Simulation summary

Within r²SCAN, ScNbCu2Al2 in I-42d is found to have a volume per atom of 17.2 Å^3/atom. Within r²SCAN, ZnSnP2 in P-4m2 is found to have a volume per atom of 22.6 Å^3/atom. SiSe3 in P-1 was studied in r2SCAN+rVV10, where its volume per atom equals 27.7 Å^3/atom. CaHfO in P3m1 was studied in r²SCAN, where its volume per atom equals 16.7 Å^3/atom. Within r²SCAN, Li8Au in I4/mmm is found to have a volume per atom of 18.0 Å^3/atom. La2PrScSe6 in P21/c (NSP calculation) was studied in r²SCAN, where its volume per atom equals 28.3 Å^3/atom. Within r²SCAN, Na2PtZrO5 in Pnma is found to have a volume per atom of 11.8 Å^3/atom. Within r²SCAN, Au2TiSi in I4/mmm is found to have a volume per atom of 15.9 Å^3/atom. Within r²SCAN, InAl3N4 in I-42m is found to have a volume per atom of 11.5 Å^3/atom. Within r²SCAN, Ta3Pt4C in R-3 is found to have a volume per atom of 15.0 Å^3/atom. Within r2SCAN+rVV10, YCrNbO7 in P21/c is found to have a volume per atom of 13.7 Å^3/atom. Within r²SCAN, Sc2GaB2 in Pmma is found to have a volume per atom of 13.4 Å^3/atom. Within r2SCAN+U, SrLa2CoO6 in Pna21 is found to have a volume per atom of 16.0 Å^3/atom. Within r2SCAN+U, HfTi3O5 in P-1 is found to have a volume per atom of 11.6 Å^3/atom. Within r²SCAN, LaMnNi2 in Cmcm is found to have a volume per atom of 18.1 Å^3/atom. Within r2SCAN+rVV10, stannite Cu2CdSnS4 in I-42m is found to have a volume per atom of 20.9 Å^3/atom. Within r²SCAN, NbGa4 in Im-3m is found to have a volume per atom of 21.9 Å^3/atom. HgCd2Te3 in Imm2 was studied in r²SCAN, where its volume per atom equals 35.4 Å^3/atom. Within r2SCAN+rVV10, Nb3Mn2FeSi3 in Amm2 is found to have a volume per atom of 14.1 Å^3/atom. Within r²SCAN, MgRu in P4/mmm is found to have a volume per atom of 15.7 Å^3/atom. HfW2O6 in P21/c was studied in r²SCAN, where its volume per atom equals 11.4 Å^3/atom. CoGeS3 in Cc was studied in r²SCAN, where its volume per atom equals 21.2 Å^3/atom. Within r2SCAN+U, NiTiGeO5 in Cc is found to have a volume per atom of 10.1 Å^3/atom. Within r²SCAN, Ca2AuO3 in Pmmm (NSP calculation) is found to have a volume per atom of 14.6 Å^3/atom.